Computed values

r²SCAN+U run on BiCoO(AsO4) [P-1], neutral O vacancy, O-rich finished: formation energy = 2.66 eV
r²SCAN+rVV10 run on cubic CdTe, neutral Cd vacancy defect, Cd-rich limit finished: formation energy = 2.77 eV
r²SCAN run on La3Ag8Al3 [C2/m], neutral La vacancy defect, La-rich limit finished: formation energy = 2.93 eV
r²SCAN+rVV10 run on In2HfS3 [P21/m], neutral In vacancy defect, In-rich limit finished: formation energy = 0.56 eV